We ran r2SCAN+rVV10 on a surface Si atom (bonded to 4 Ni and Si, and to S of the adsorbate; 0.1 Å above the adsorbate-free surface's top heavy atom) beside reacted SOCl2 (split into OS (on Ni and Si) and 2 × Cl (on Si)) on clean (010) face of orthorhombic NiSi (Pnma, shortest axis b) (adsorbed at a surface density of 0.89 × 10¹⁴ per cm²) (remark: the thin slab distorts; the surface is metastable, as it has a lower form; other products may be lower) and found that its shortest Si–Ni bond length is 2.29 angstrom, its Si-Ni bond length (max) is 2.51 angstrom, its Si–Si bond length is 2.44 angstrom and its r(Si_surf–S_ads) is 2.28 angstrom.

We ran rev-vdW-DF2 on the decomposition of surface-bound CHOH to surface-bound HCO and hydrogen adatom on Ir(111) and found that its TS O···H distance (bond cleavage) is 1.40 angstrom, its magnitude of the imaginary frequency at the transition state in the rigid-slab approximation is 938 cm-1, its net QTAIM charge on the adsorbate in the transition state is 0.03 e and its ZPE correction to the forward barrier is -0.19 eV.

When a top Sn atom (originally bonded to 6 F) carrying 3 acac (the surface has 3 F fewer) on SnF4(001) slab (A = 1.65 nm² per surface cell) is calculated with r2SCAN+rVV10 (remark: a state may be metastable; crowded by its periodic images), the net Bader charge on the Sn atom is 2.69 e, the total ligand charge by Bader partitioning is -1.63 e, the outward shift of the Sn atom is 2.21 angstrom, the shortest Sn–surface bond length is 2.17 angstrom and the number of surface bonds retained by the Sn atom is 2.

When AlH2I on the mixed aluminum/iridium-terminated IrAl (110) surface is calculated with detailed balance with unit sticking on RPBE//rev-vdW-DF2 (remark: the same calculation in rev-vdW-DF2 missed its lab check on binding energies; a bond is so stretched that an adsorbate may be little more than its pieces), the lg(k_des/s⁻¹) at T = 200 °C is -15.4, the lg(k_des/s⁻¹) at T = 300 °C is -9.9 and the lg(k_des/s⁻¹) at T = 400 °C is -6.0.

When HCl on Si(111) whose top Si atoms each carry one OH (non-dissociative adsorption, θ = 0.87 nm⁻²) is calculated with r2SCAN+rVV10 (remark: not checked against measurements; partly dissociated, with a bond stretched by over 18%; an idealized termination), the adsorption energy (negative if bound) is -0.56 eV.

We ran RPBE//rev-vdW-DF2 on C atom adsorbed on the Cu(111) surface (remark: the same calculation in rev-vdW-DF2 missed its lab check) and found that its formation energy w.r.t. CH4(g) + H2(g) is 4.22 eV.

We ran ωB97M-V//ωB97X-D3(BJ) on the gas-phase dissociative electron attachment e⁻ + Si(nPr)Cl3 → Si(nPr)Cl2⁻ + Cl (remark: not checked against measurements) and found that its 0 K thermochemical limit for the reaction is 2.57 eV.

When the reaction O-H* + Hf(MeCp)2Me2 → O-Hf(MeCp)2Me* + CH4 (Hf(MeCp)2Me2 = dimethylbis(methylcyclopentadienyl)hafnium) on monoclinic ZrO2(-111), hydroxylated (4.5 bridging OH per nm²) (slab cell with a surface area of 1.33 nm²) is calculated with r2SCAN+rVV10, the length of the new Hf-O bond in the product is 1.93 angstrom.

When substitutional N at the O site in amorphous InGaZnO4 quenched at 270 K/ps (site: O, original neighbors: Zn 2.00 Å, Zn 2.00 Å, In 2.09 Å, Ga 2.26 Å) is calculated with DFT-HSE06 (remark: a learned potential made the glass; not checked against measurements, and a related check on crystals missed; a single hole may be bound too weakly; one site in one model), the trap depth Ec − Et (-/0) is 0.46 eV and the trap level Et − Ev (-/0) is 1.82 eV.

We ran optB88-vdW//rev-vdW-DF2 on adsorbed CH on the (110) surface of molybdenum (lateral cell area: 1.12 nm²) and found that its average formation energy per adsorbate at a coverage of 14.3 nm⁻², relative to gas-phase CH4 and H2 is 1.15 eV.

When Sn at the B position (Sn_B) in h-BN is calculated with r2SCAN+rVV10 with HSE06 band edges (remark: this method missed its lab check), the highest stable charge state is 1 e and the lowest stable charge state is -1 e.

When an O atom (bonded to 3 Ga; 2.89 Å from the defect) at an O vacancy holding one H (charge -1; as H on metal; the missing O was bonded to 3 Ga; nearest metals Ga at 1.5 Å, Ga at 1.7 Å, Ga at 1.9 Å, Ga at 3.3 Å and Ga at 3.5 Å) in Ga-Zn-O in the amorphous phase (Ga:Zn at. ratio 5:1) is calculated with HSE06 on r2SCAN geometries (remark: such values missed their lab check; a learned potential made the glass; metals trap two of the electrons, and in HSE06 such forms are almost never as stable as charge +1), the ¹⁷O quadrupolar coupling constant C_Q is 5.01 MHz.

When a Ga atom (with a share of the trapped electrons; neighbours O at 1.86, 1.93 and 1.97 Å; nearest metal In at 2.76 Å; 3.13 Å from the defect) at interstitial H (charge -1; as a hydroxyl; nearest metals Zn at 2.5 Å, Ga at 2.8 Å, In at 2.8 Å, In at 3.0 Å and In at 3.0 Å) in In-Ga-Zn oxide (amorphous, 2:1:1 metal atomic ratio) is calculated with DFT-r2SCAN (remark: not checked against measurements; a learned potential made the glass; it may ionize in a larger cell; metals trap two of the electrons, and in HSE06 such forms are almost never as stable as charge +1; without the cell's charged background, about 0.2 eV higher per unit of positive charge; with the core hole its sign may differ), the initial-state ΔBE(Ga 1s) vs. the Ga mean in the defect-free film is 0.19 eV and the change in the atom's initial-state Ga 1s binding energy on introducing the defect is -0.04 eV.

We ran PBEsol on rescaled r2SCAN geometries on a freestanding 0.95 nm thick membrane with (111) surface orientation, made of Au (space group No. 225) (4 monolayers, 300 K, transport along [10-1]) (remark: not checked against measurements) and found that its Sharvin conductance per unit width is 11.8 G₀/nm, its Sharvin conductance per unit cross section GSh/A is 0.966 ×10¹⁵ S/m², its (G_bal/A)/(G_bal/A)_bulk is 1.05 and its (σ/τ)/(σ/τ)_bulk at equal constant τ is 1.02.

We ran HSE06-D3(BJ)//r2SCAN+rVV10 on benzotriazole adsorbed on a-SiO2 slab with 4.1 surface OH per nm² (slab cell with a surface area of 1.45 nm²) (remark: not checked against measurements; one patch of a glass that a learned potential made; the slab has a lower form) and found that its ΔE_ads for the molecularly adsorbed state (negative = stable) is -1.55 eV.

When one impact of a neutral 6.8 eV Xe atom on bare Pt(111) (incident at 30° from the normal, on a line that passes 1.73 Å from Pt at the top and 1.21 Å from Pt at the top, slab at 0 K, at the moment of the greatest force on the projectile) is calculated with PBEsol on r2SCAN geometries (remark: not checked against measurements; one trajectory, not a mean), the P.E. w.r.t. the resting slab and a non-interacting projectile is 3.17 eV.

When the gas-phase reaction IrBr3 + NH3 → IrBr2(NH2) + HBr is calculated with PBE0-D3(BJ) (remark: a ground state's spin is unsure), the transition-state imaginary wavenumber (magnitude) is 502 cm-1, the N···H separation in the TS structure for the bond undergoing scission is 1.901 angstrom, the Ir···Br separation in the TS structure for the bond undergoing scission is 2.543 angstrom, the transition-state Br-H bond length (bond being formed) is 1.479 angstrom and the transition-state Ir-N bond length (bond being formed) is 1.951 angstrom.

When AlCl3 adsorbed on bare C54-TiSi2(001) (coverage 0.64 per nm², intact) is calculated with rev-vdW-DF2 (remark: not checked against measurements; the thin slab distorts; counts from the monomer, though the vapour can be largely dimers; the surface is metastable, as it has a lower form; at best metastable, as a reacted form is lower in r2SCAN+rVV10; a bond of the surface opens), the adsorption energy (negative if bound) is -2.84 eV.

When Ir5 on S-deficient monolayer MoS2 (freestanding, one S vacancy per 16 top S sites) (most stable configuration found, no reaction with the surface) is calculated with r2SCAN+rVV10 (remark: this method missed its lab check; rests on an intact structure that is metastable against reacting with the surface), the formation energy per metal atom (reference: bulk metal) is 2.28 eV and the average energy per atom needed to remove all atoms of the cluster from the surface to vacuum as free atoms is 5.30 eV.

When gaseous OsBr4 (name: osmium tetrabromide) is calculated with ωB97M-V without VV10//ωB97X-D3(BJ) (remark: not checked against measurements; a ground state's spin is unsure), the orientationally averaged static electronic polarizability is 20.7 Å^3.

When the elementary step NH2NH* → NHNH* + H* at the Hf/N-terminated (100) surface of HfN is calculated with rev-vdW-DF2 (remark: the program warned about an electronic state), the TS N···H distance (bond cleavage) is 1.54 angstrom, the magnitude of the imaginary frequency at the transition state in the rigid-slab approximation is 1299 cm-1, the net QTAIM charge on the adsorbate in the transition state is -0.99 e and the ZPE correction to the forward barrier is -0.19 eV.

When F atom transfer from adsorbed AlClF2 to the Al-terminated RuAl(100) surface, leaving AlClF* is calculated with rev-vdW-DF2 (remark: this method missed its lab check), the activation barrier relative to the adsorbed reactant is 1.14 eV and the TS energy vs. gas-phase reactant is -1.64 eV.

We ran DFT-r2SCAN on H at the coherent interface of Ir(111) with Ru(0001) (most stable site, one solute atom per 0.77 nm², matched at 1:1 surface cells, rotated by 0°, Ru strained by 0.5% and 0.5%) (remark: an idealized interface, with no sites tried inside the Ru) and found that its minimum H-Ru distance from the solute is 1.90 angstrom, its minimum H-Ir distance from the solute is 2.01 angstrom, its QTAIM charge of the H solute is -0.13 e and its volume of the Voronoi polyhedron around the H solute is 7.5 Å^3.

We ran r2SCAN + a Boltzmann size-effect model on AlB2-type NbB2 (space group No. 191) (J ∥ [-12-10] on (10-10), single crystal, Fuchs-Sondheimer-type diffuse surfaces with p = 0) (remark: not checked against measurements; its bulk resistivity comes from a calculation that missed its lab check) and found that its 295 K resistivity of a 5 nm-thick film is 15.4 micro-ohm cm, its 295 K resistivity of a 10 nm-thick film is 12.7 micro-ohm cm and its 295 K resistivity of a 20 nm-thick film is 11.2 micro-ohm cm.